{"compound": "GaS", "space_group": "Pnnm", "system": "uniaxial strain ∥ [100]: +1%", "method": "GGA-PBEsol", "energy relative to the unstrained structure [meV atom⁻¹]": 0.024, "σ_uniaxial (tensile > 0) [GPa]": 0.027}
{"compound": "Mo", "space_group": "Im-3m", "system": "-0.5% uniaxial strain along [110]", "method": "PET-OMat-S (machine-learned potential)", "energy relative to the unstrained structure [meV atom⁻¹]": 0.345, "σ_uniaxial (tensile > 0) [GPa]": -1.382}
{"compound": "Sc2O2Se", "space_group": "P-3m1", "system": "uniaxial strain ∥ [0001]: -3%", "method": "r²SCAN", "energy relative to the unstrained structure [meV atom⁻¹]": 8.225, "σ_uniaxial (tensile > 0) [GPa]": -5.981}
{"compound": "ZnMgS2", "space_group": "P-4m2", "system": "+2% equibiaxial strain in (001), other strain components zero", "method": "GGA-PBEsol", "energy relative to the unstrained structure [meV atom⁻¹]": 6.238, "half-trace of the in-plane stress tensor (compression negative) [GPa]": 2.652}
{"compound": "AgKC2", "space_group": "P4/mmm", "system": "biaxial ε∥ = -1.5%, (110) plane", "method": "r²SCAN", "energy relative to the unstrained structure [meV atom⁻¹]": 5.996, "half-trace of the in-plane stress tensor (compression negative) [GPa]": -2.792}
{"compound": "FeK2GeTe4", "space_group": "I-42m", "system": "uniaxial strain ∥ [001]: -0.5%", "method": "SevenNet-l3i5+D3(BJ) (machine-learned potential)", "energy relative to the unstrained structure [meV atom⁻¹]": 0.075, "σ_uniaxial (tensile > 0) [GPa]": -0.162}
{"compound": "Au3Cu", "space_group": "Pm-3m", "system": "-1% biaxial strain in the (110) plane", "method": "DFT-LDA", "energy relative to the unstrained structure [meV atom⁻¹]": 1.470, "half-trace of the in-plane stress tensor (compression negative) [GPa]": -1.786}
{"compound": "ZnMgSe2", "space_group": "P-4m2", "system": "shear strain of +0.75% between the [100] and [001] directions", "method": "PET-MAD-S 1.6 (machine-learned potential)", "energy relative to the unstrained structure [meV atom⁻¹]": 0.200, "stress in shear [GPa]": 0.292}
{"compound": "MgZn7O8", "space_group": "P3m1", "system": "+3% biaxial strain in the (0001) plane, other dimensions held", "method": "GGA-PBEsol", "energy relative to the unstrained structure [meV atom⁻¹]": 19.98, "half-trace of the in-plane stress tensor (compression negative) [GPa]": 8.517}
{"compound": "ZrHf3CN3", "space_group": "Pm-3m", "system": "biaxial ε∥ = -0.8%, (110) plane", "method": "PET-OMat-S (machine-learned potential)", "energy relative to the unstrained structure [meV atom⁻¹]": 2.400, "half-trace of the in-plane stress tensor (compression negative) [GPa]": -4.051}
{"compound": "MgLaCu2", "space_group": "Fm-3m", "system": "+3.6% biaxial strain in the (111) plane", "method": "optB88-vdW", "remark": "doubtful", "energy relative to the unstrained structure [meV atom⁻¹]": 8.617}
{"compound": "RbPBr6", "space_group": "C2/m", "system": "biaxial ε∥ = +3%, (001) plane", "method": "GGA-PBEsol", "energy relative to the unstrained structure [meV atom⁻¹]": 1.374, "half-trace of the in-plane stress tensor (compression negative) [GPa]": 0.223}
{"compound": "KTaO3", "space_group": "Pm-3m", "system": "+1.5% biaxial strain in the (110) plane", "method": "r²SCAN", "energy relative to the unstrained structure [meV atom⁻¹]": 6.961, "half-trace of the in-plane stress tensor (compression negative) [GPa]": 5.973}
{"compound": "rhombohedral As2Te3", "system": "biaxial ε∥ = +1.6%, (0001) plane", "method": "rVV10", "energy relative to the unstrained structure [meV atom⁻¹]": 3.318, "half-trace of the in-plane stress tensor (compression negative) [GPa]": 1.108}
{"compound": "BiCuOTe", "space_group": "P4/nmm", "system": "uniaxial strain ∥ [100]: +1.5%", "method": "PET-MAD-S 1.6 (machine-learned potential)", "energy relative to the unstrained structure [meV atom⁻¹]": 1.250, "σ_uniaxial (tensile > 0) [GPa]": 1.349}
{"compound": "SnGe2Si5", "space_group": "Pmm2", "system": "biaxial ε∥ = -3.6%, (100) plane", "method": "OFR2", "energy relative to the unstrained structure [meV atom⁻¹]": 34.76, "half-trace of the in-plane stress tensor (compression negative) [GPa]": -6.409}
{"compound": "B2 RuAl", "space_group": "Pm-3m", "system": "+1.5% shear strain between [001] and [110]", "method": "PET-MAD-S 1.6 (machine-learned potential)", "energy relative to the unstrained structure [meV atom⁻¹]": 1.214, "stress in shear [GPa]": 1.913}
{"compound": "Li2O", "space_group": "Fm-3m", "system": "+0.8% biaxial strain in the (110) plane", "method": "r2SCAN+D3(BJ)-ATM", "energy relative to the unstrained structure [meV atom⁻¹]": 0.664, "half-trace of the in-plane stress tensor (compression negative) [GPa]": 1.673}
{"compound": "anti-Ruddlesden–Popper Bi2Ca4O", "system": "shear strain of +3% between the [100] and [001] directions", "method": "PET-OMat-S (machine-learned potential)", "energy relative to the unstrained structure [meV atom⁻¹]": 1.902, "stress in shear [GPa]": 0.759}
{"compound": "AlGa2BP4", "space_group": "P3m1", "system": "biaxial ε∥ = -1.5%, (10-10) plane", "method": "r²SCAN", "energy relative to the unstrained structure [meV atom⁻¹]": 5.917, "half-trace of the in-plane stress tensor (compression negative) [GPa]": -3.532}
{"compound": "CaSrS2", "space_group": "P4/mmm", "system": "biaxial ε∥ = -1.5%, (001) plane", "method": "GGA-PBEsol", "energy relative to the unstrained structure [meV atom⁻¹]": 5.793, "half-trace of the in-plane stress tensor (compression negative) [GPa]": -2.408}
{"compound": "Sn2CdZnP2As2", "space_group": "C2", "system": "uniaxial strain ∥ [001]: +1%", "method": "GGA-PBEsol", "energy relative to the unstrained structure [meV atom⁻¹]": 0.416, "σ_uniaxial (tensile > 0) [GPa]": 0.539}
{"compound": "GaAlP2", "space_group": "R3m", "system": "-0.75% biaxial strain in the (0001) plane", "method": "r²SCAN", "energy relative to the unstrained structure [meV atom⁻¹]": 1.560, "half-trace of the in-plane stress tensor (compression negative) [GPa]": -1.587}
{"compound": "Zn2Hg2CdSe5", "space_group": "R3m", "system": "biaxial ε∥ = +3.6%, (0001) plane", "method": "GGA-PBEsol", "energy relative to the unstrained structure [meV atom⁻¹]": 18.21, "half-trace of the in-plane stress tensor (compression negative) [GPa]": 3.024}
{"compound": "Al5P4Sb", "space_group": "R3m", "system": "biaxial ε∥ = +1%, (0001) plane", "method": "r²SCAN", "energy relative to the unstrained structure [meV atom⁻¹]": 2.423, "half-trace of the in-plane stress tensor (compression negative) [GPa]": 1.739}
{"compound": "Ga2InBP4", "space_group": "R3m", "system": "+1% equibiaxial strain in (0001), other strain components zero", "method": "r²SCAN", "energy relative to the unstrained structure [meV atom⁻¹]": 2.432, "half-trace of the in-plane stress tensor (compression negative) [GPa]": 1.963}
{"compound": "cinnabar-type HgSe", "system": "biaxial ε∥ = -1.5%, (11-20) plane", "method": "r2SCAN+D3(BJ)-ATM", "energy relative to the unstrained structure [meV atom⁻¹]": 1.900, "half-trace of the in-plane stress tensor (compression negative) [GPa]": -0.786}
{"compound": "CoVGe", "space_group": "P63/mmc", "system": "biaxial ε∥ = -1.6%, (0001) plane", "method": "HSE", "energy relative to the unstrained structure [meV atom⁻¹]": 8.949, "half-trace of the in-plane stress tensor (compression negative) [GPa]": -7.494}
{"compound": "beta-HgS", "space_group": "F-43m", "system": "shear strain of +1.2% between the [110] and [001] directions", "method": "r²SCAN", "energy relative to the unstrained structure [meV atom⁻¹]": 0.257, "stress in shear [GPa]": 0.268}
{"compound": "ZnGaInO4", "space_group": "R3m", "system": "uniaxial strain ∥ [1-100]: -0.75%", "method": "DFT-LDA", "energy relative to the unstrained structure [meV atom⁻¹]": 0.319, "σ_uniaxial (tensile > 0) [GPa]": -1.153}
{"compound": "AuPt5", "space_group": "P4/mmm", "system": "+2.4% equibiaxial strain in (001), other strain components zero", "method": "EAM (force field)", "energy relative to the unstrained structure [meV atom⁻¹]": 21.80, "half-trace of the in-plane stress tensor (compression negative) [GPa]": 8.077}
{"compound": "InTlRb2O4", "space_group": "P2/m", "system": "biaxial ε∥ = -1%, (010) plane", "method": "TM", "energy relative to the unstrained structure [meV atom⁻¹]": 1.812, "half-trace of the in-plane stress tensor (compression negative) [GPa]": -1.597}